Computed values

(-111)-oriented monoclinic HfO2 after surface hydroxylation (2.3 × 10¹⁴ terminal and 2.3 × 10¹⁴ bridging OH groups/cm²), surface Hf atom (bonded to 6 O, and to N of the adsorbate; 1.7 Å below the adsorbate-free surface's top heavy atom; one of 2 alike) beside intact adsorbed Zr(NMe2)4, adsorbed at a surface density of 0.76 × 10¹⁴ per cm²; PBEsol ΔSCF on r2SCAN+rVV10 geometries (remark: its lab check passed, but had no case like this; at best metastable, as a reacted form is lower; less sure for a transition metal in a compound); core-level Hf 4f7/2 binding-energy shift (relative to the substrate's own line) -0.07 eV
(101)-oriented α-cristobalite SiO2 with a single-silanol surface concentration of 4.9 × 10¹⁴ cm⁻², Hf atom (in C8H21HfN2O; bonded to O and 2 N, and to 2 O of the surface) of the adsorbed product of the step O-Hf(NEt2)3* + H2O → O-Hf(NEt2)2(OH)* + HNEt2 (earlier: Hf(NEt2)4 binds at O-H and loses NEt2 as HNEt2), adsorbed at a surface density of 0.61 × 10¹⁴ per cm²; r2SCAN ΔSCF on r2SCAN+rVV10 geometries (remark: not checked against measurements; the product may have lower forms; less sure for a transition metal in a compound); core-level Hf 4f7/2 binding-energy shift (relative to Hf bonded to 4 N in gaseous Hf(NEt2)4) 1.04 eV; initial-state part of the Hf 4f7/2 shift (relative to Hf bonded to 4 N in gaseous Hf(NEt2)4) 1.26 eV; final-state (screening) part of the Hf 4f7/2 shift (relative to Hf bonded to 4 N in gaseous Hf(NEt2)4) -0.22 eV